First-principles data

Compound, Space group, System, Theory, Remark, Result
GeRhF₆, R3̄, -, r²SCAN, -, magnetic moment 0.12 μB/atom
SrAg₂SeTe, P3m1, under biaxial strain of +1.5% in the (101̄0) plane, PET-OMAD-S (machine-learned potential), -, volume 26.3 Å³/atom
BaSn₂O₃, C2/c, at a pressure of 2 GPa, MS1, -, onset of strong absorption (10 per μm) 2.174 eV; reflectance at 589 nm 23.57 %; refractive index at 589 nm 2.815; extinction coefficient at 589 nm 0.422; refractive index at 193 nm 1.632; extinction coefficient at 193 nm 1.122
MnPtCoAl, F4̄3m, -, r²SCAN, -, elastic constant C12 151.9 GPa; elastic constant C44 128.1 GPa; largest spin moment on one atom 3.646 μB; Poisson's ratio (Hill average) 0.295; longitudinal speed of sound in a polycrystal 5.364 km/s; transverse speed of sound in a polycrystal 2.894 km/s
Ni3InSn3, Cm, -, DFT-LDA, doubtful: it includes the strain energy of another functional's geometry, formation energy -0.27 eV/atom
RbCdInI₄Br₂, C2, under biaxial strain of -1.5% in the (001) plane, r²SCAN, -, "energy relative to the unstrained cell 1.704 meV/atom; mean in-plane stress, positive in tension -0.410 GPa"
HgHF, P4/nmm, -, GAM, -, volume 13.8 Å³/atom
TaCo, Pm3̄m, under biaxial strain of -2% in the (001) plane, EAM (force field), not the ground state, "energy relative to the unstrained cell -2.580 meV/atom; mean in-plane stress, positive in tension 1.396 GPa"
Ba₂PtNiO₆, R3̄, with the lattice vectors of Sr₂PtNiO₆, GGA-PBEsol, -, density of states within about 0.2 eV of the Fermi level 0.836 states/eV per atom; spin polarisation near the Fermi level -13.91 %; largest spin moment on one atom 0.665 μB
Hf₂CoSi₂, C2/m, -, DFT-LDA, doubtful: it includes the strain energy of another functional's geometry, formation energy -0.95 eV/atom
Fe₅Co₃NiPd, Cm, under uniaxial strain of +0.75% in the [010] direction, GGA-PBEsol, -, magnetic moment 1.98 μB/atom
NiPd3Au3Al, Ama2, -, r²SCAN, -, calculated band gap 0.00 eV
InGa₆Sb₃As₄, R3m, -, SevenNet-l3i5 (machine-learned potential), without LO-TO splitting, highest zone-center phonon 226 cm-1
SnPb₅SeTe₅, Pm, -, r²SCAN, -, density 7.678 g/cm³; mean distance to the nearest neighbour 3.104 Å; lattice constant a 7.921 Å; lattice constant b 4.561 Å; lattice constant c 11.21 Å; β of the conventional cell 90.33 °
NbCo₃Al₂, P4/mmm, -, GGA-PBEsol, -, density of states within about 0.2 eV of the Fermi level 0.534 states/eV per atom; shear modulus (Hill average) 113.0 GPa; Young's modulus (Hill average) 286.6 GPa; elastic constant C11 342.5 GPa; elastic constant C12 126.7 GPa; elastic constant C13 147.1 GPa
Ga₂Al₄N₃P₃, Cm, under biaxial strain of -2% in the (100) plane, HSE, -, volume 14.6 Å³/atom
SbGaSeTe2, R3m, at 2 GPa, vdW-DF-C09, -, volume 26.5 Å³/atom
W3Co3Pt2, Pmm2, -, EV93, -, magnetic moment 0.59 μB/atom
CaCuOTe, P4/nmm, -, PBEsol+D3(BJ), -, volume 21.0 Å³/atom
Ru₄RhNi, P3m1, -, r²SCAN+rVV10, -, density of states within about 0.2 eV of the Fermi level 0.969 states/eV per atom
Zr₂TiCo₃Cu₆, Fmmm, "under biaxial strain of +1.6% in the (001) plane, other dimensions fixed", r²SCAN, -, "density of states within about 0.4 eV of the Fermi level 0.387 states/eV per atom; energy relative to the unstrained cell 7.182 meV/atom; mean in-plane stress, positive in tension 5.296 GPa"
Co₂AlSi₂, P3̄m1, -, MACE-MPA-0 (machine-learned potential), -, elastic constant C44 72.15 GPa; Poisson's ratio (Hill average) 0.285; longitudinal speed of sound in a polycrystal 7.583 km/s; transverse speed of sound in a polycrystal 4.156 km/s; elastic Debye temperature 595.8 K
MnCo₄In₅, P4/mmm, -, AM05, -, density of states within about 0.2 eV of the Fermi level 0.650 states/eV per atom; spin polarisation near the Fermi level -4.17 %; largest spin moment on one atom 3.082 μB
MgPbSnTe3, P3m1, -, rMGGAC, "doubtful: the run may have ended in a false, metastable or unconverged electronic or spin state", calculated band gap 0.36 eV